DFT results

We ran r²SCAN on ScZrTa2C4 (space group I4/mmm) and found that its Re(ε) at 633 nm is 7.6 and its imaginary part of the dielectric function at 633 nm is 12.
We ran r²SCAN+rVV10 on InTeAt (space group P21/c) and found that its DOS-weighted average of E − E_VBM over occupied Te 5p states is -2.12 eV, its At 6p orbital occupancy per atom is 5.2 and its DOS-weighted average of E − E_VBM over occupied At 6p states is -1.32 eV.
We ran r²SCAN+SOC on Al3BC3 (space group P63cm) and found that its spin-splitting energy ΔE (VB) is 0.00 meV and its spin splitting of the conduction band is 0.00 meV.
We ran r²SCAN on Ce₃BO₃S₃ (space group P-1, No. 2) and found that its formation energy per atom is -2.9 eV atom⁻¹.
When Sn₂KBr₅ (space group I4/mcm, No. 140) is calculated with r²SCAN+rVV10, the conduction-band density-of-states effective mass is 1.0 m0, the CB effective density of states at room temperature is 2.7e+19 cm^-3, the energy separation to the next conduction band is 0.36 eV, the effective mass of a hole (m*_h) is 1.8 m0, the hole density-of-states effective mass is 4.0 m0 and the valence-band effective DOS at room temperature is 2e+20 cm^-3.
We ran r²SCAN+rVV10 on C₅H₂S₄ (space group P2₁2₁2₁, No. 19) and found that its energy spacing of the two uppermost valence bands is 0.00 eV.
When CrPbLiCl₆ (space group P-31c, No. 163) is calculated with r²SCAN+U, the average spin moment per Cr atom including induced moments is 3 μB.
We ran r²SCAN on ZrCs₂Ge₂O₇ (space group C2/c, No. 15) and found that its m_e* (2° from [100]) is 0.47 m0, its electron effective mass along b is 0.52 m0 and its m_e* (2° from c*) is 1.0 m0.
We ran r²SCAN+U+rVV10 on C₆H₁₀CoN₂O₈ (space group C2/c, No. 15) and found that its second-order elastic constant C44 is 3.7 GPa, its second-order elastic constant C55 is 21.2 GPa, its second-order elastic constant C66 is 8.1 GPa, its second-order elastic constant C15 is 8.8 GPa, its second-order elastic constant C25 is -4.6 GPa and its second-order elastic constant C35 is 24.5 GPa.
We ran r²SCAN+rVV10 on Bi₃Te₂Se (space group P-3m1, No. 164) and found that its second-order elastic constant C11 is 75.3 GPa, its second-order elastic constant C12 is 22.5 GPa, its second-order elastic constant C13 is 22.6 GPa, its second-order elastic constant C33 is 36.1 GPa, its second-order elastic constant C44 is 22.8 GPa and its second-order elastic constant C14 is 12.2 GPa.
When InZnAg₂Ca (space group Imm2, No. 44) is calculated with r²SCAN, the cell volume per atom is 22 Å³/atom.
When MnSrS₂ (space group Cmcm, No. 63) is calculated with r²SCAN, the Bader volume averaged over Sr sites is 19.0 Å3, the Bader volume averaged over Mn sites is 13.2 Å3 and the Bader volume averaged over S sites is 30.5 Å3.